Computed values

crystal  space group  case  theory  surface energy [J m-2]
Zr5Pb3  P6_3/mcm  (0001) surface  r²SCAN+rVV10  1.59
Y2CuSb4  P-4m2  (1 0 1) surface  r²SCAN+rVV10  0.99